r²SCAN predicts that BiInO8V2 (P-3m1, no. 164) has a volume of 15.1 Å³ per atom.